Simulation summary

Q: What does LDA give for Pd₂AuTl (P4₂/mmc, no. 131) (6 GPa)?
A: The density of states within about 0.4 eV of the Fermi level is 0.363 states/eV per atom.

Task: estimate the rev-vdW-DF2 result for V₂Se₅ (P2₁/m, no. 11).
Answer: density of states within about 0.4 eV of the Fermi level 0.550 states/eV per atom, spin polarisation near the Fermi level 39.85 % and largest spin moment on one atom 1.164 μB

Q: What does r2SCAN give for Sr₂YScAu₄Zn₄ (C2/m, no. 12)?
A: The density of states within about 0.4 eV of the Fermi level is 0.642 states/eV per atom.

Q: What does r2SCAN give for Ni₆CuAgAl₄ (I4/mmm, no. 139)?
A: The density of states within about 0.4 eV of the Fermi level is 0.465 states/eV per atom, the shear modulus (Hill average) is 61.38 GPa, the Young's modulus (Hill average) is 164.5 GPa, the elastic constant C11 is 289.8 GPa, the elastic constant C12 is 66.60 GPa and the elastic constant C13 is 160.5 GPa.

Task: estimate the PBEsol result for LuIn2 (P6/mmm) (remark: doubtful).
Answer: density of states within about 0.4 eV of the Fermi level 0.392 states/eV per atom

Task: estimate the PBEsol result for NbAlW2Ru4Co8 (I4mm).
Answer: density of states within about 0.4 eV of the Fermi level 1.116 states/eV per atom

Task: estimate the TPSS result for MoSi₇C₈ (P3m1, no. 156).
Answer: density of states within about 0.4 eV of the Fermi level 0.121 states/eV per atom

Q: What does HISS give for MnCuCo₄Sn₂ (P4/mmm, no. 123) (ε_biax = -0.75% in the (001) plane) (remark: doubtful: it relaxed to a cell whose proportions differ from the given one's by over 8%)?
A: The density of states within about 0.4 eV of the Fermi level is 0.244 states/eV per atom, the spin polarisation near the Fermi level is -17.69 %, the largest spin moment on one atom is 4.179 μB, the energy relative to the unstrained cell is 0.869 meV/atom and the mean in-plane stress, positive in tension is -1.174 GPa.